Calculated properties

Formula; Symmetry; Case; Method; Theoretical energy gap [eV]
Co3Ir; P4/mmm, #123; in the Co3Cu lattice; DFT-PBEsol; 0.00